Simulation summary

DFT (r2SCAN) run on ZrNbTi2Ge2Si6 in #5 finished: volume = 15.2 Å3/atom